Calculated properties

We ran DFT-r2SCAN on rhombohedral Sr₂RhPdAl₆ (R3̄m) and found that its interband part of Im ε(ω) at a photon energy of 0.5 eV is 35, its interband part of Im ε(ω) at a photon energy of 0.75 eV is 33, its interband part of Im ε(ω) at a photon energy of 1 eV is 30, its interband part of Im ε(ω) at a photon energy of 1.25 eV is 29, its interband part of Im ε(ω) at a photon energy of 1.5 eV is 27 and its interband part of Im ε(ω) at a photon energy of 2 eV is 20. When tetragonal WMo₂Cr (P4mm) is calculated with DFT-r2SCAN, the interband part of Im ε(ω) at a photon energy of 0.5 eV is 47, the interband part of Im ε(ω) at a photon energy of 0.75 eV is 88, the interband part of Im ε(ω) at a photon energy of 1 eV is 50, the interband part of Im ε(ω) at a photon energy of 1.25 eV is 35, the interband part of Im ε(ω) at a photon energy of 1.5 eV is 30 and the interband part of Im ε(ω) at a photon energy of 2 eV is 31. We ran DFT-r2SCAN on rhombohedral Sr₃Zn₂Al₇ (R3̄m) and found that its interband part of Im ε(ω) at a photon energy of 3 eV is 14 and its interband part of Im ε(ω) at a photon energy of 5 eV is 3.8. We ran DFT-r2SCAN on tetragonal CrFeIr₆ (P4/mmm) and found that its interband part of Im ε(ω) at a photon energy of 0.5 eV is 166, its interband part of Im ε(ω) at a photon energy of 0.75 eV is 90, its interband part of Im ε(ω) at a photon energy of 1 eV is 61, its interband part of Im ε(ω) at a photon energy of 1.25 eV is 55, its interband part of Im ε(ω) at a photon energy of 1.5 eV is 45 and its interband part of Im ε(ω) at a photon energy of 2 eV is 40.